Calculated properties

At the r²SCAN level, a Σ = 17 [1-10] symmetrical tilt boundary on the (223) plane of b.c.c. W (remark: this method missed its lab check) shows a grain boundary energy of 2.442 J/m² and an excess volume per area of 0.24 Å. According to r²SCAN, the Σ77 (8-23)[11-2] symmetric tilt grain boundary in diamond-cubic Si (remark: not checked against measurements) has a grain boundary energy of 0.787 J/m² and an excess volume per area of 0.25 Å. According to GGA-PBEsol, the Σ29 (730)[001] symmetric tilt grain boundary in rock-salt TiN (remark: not checked against measurements) has a grain boundary energy of 2.097 J/m². According to RPBE, Σ3 [1-10] asymmetric tilt grain boundary with (11-1)/(-1-15) boundary planes in fcc Al (remark: the same calculation in r2SCAN missed its lab check) has a grain boundary energy of 0.377 J/m². According to r²SCAN, the (0 0 1)//(-2 2 1) asymmetric tilt boundary between CsCl-type RuAl grains misoriented by 70.5° about [110] (remark: not checked against measurements) has a grain boundary energy of 1.27 J/m². At the RPBE level, the Σ31 (651)[-111] symmetric tilt grain boundary in bcc Nb (remark: the same calculation in r2SCAN missed its lab check; may depend on the cell's size) shows a grain boundary energy of 0.804 J/m². At the GGA-PBEsol level, the Σ49 (853)[-111] symmetric tilt grain boundary in bcc Mo (remark: the same calculation in r2SCAN missed its lab check) shows a grain boundary energy of 1.915 J/m². At the r²SCAN level, the Σ51 (117)[1-10] symmetric tilt grain boundary in rock-salt HfN (remark: not checked against measurements) shows a grain boundary energy of 1.761 J/m² and an excess volume per area of 0.97 Å.